First-principles data

rhombohedral C2Se2Ti3 in R-3m, rhombohedral | r2SCAN | magnetic moment per atom 0.00 μ_B/atom
tetragonal AlO6Ta2 in P42/mnm, tetragonal | r2SCAN | volume 10.7 A^3/atom
Cu5Si2 in Cmcm, (191) surface | RPBE | E_ads(H) from RPBE -0.156 eV
orthorhombic Ge3La2Li in Fmmm, orthorhombic | r2SCAN+rVV10 | compression modulus 71 GPa
cubic Ga5La3O12 in Ia-3d, cubic, beryllium-on-gallium substitution (Be_Ga) | r2SCAN, against HSE06's band edges | E_C − E_D 3.75 eV | depth of the defect's deepest level from the nearer band edge 1.27 eV | E_A − E_V for Be 1.27 eV
rhombohedral B2GeNiO6 in R-3, rhombohedral | HSE06 | volume 8.6 A^3/atom
cubic N4NbZr3 in Pm-3m, cubic | r2SCAN | magnetic moment per atom 0.00 μ_B/atom
Ti3O5 in Cmcm | r2SCAN | compression modulus 195 GPa
Ni2Ga2Ge in P-3m1, (01-11) surface, no spin | r2SCAN | specific surface energy 1.04 J/m²
cubic Al3Co3Si4 in Im-3m, cubic | PBEsol | shear modulus G 67 GPa | Young's modulus 176 GPa
CuZn2AlSe4 in I-42m, pair: Cu Zn | a learned potential, in random cells that it relaxed and DFT didn't | ordering energy from a machine-learning potential, with cells relaxed by the potential rather than by DFT 22 meV atom⁻¹
orthorhombic B4Mn in Pnnm, orthorhombic | r2SCAN | magnetic moment per atom 0.00 μ_B/atom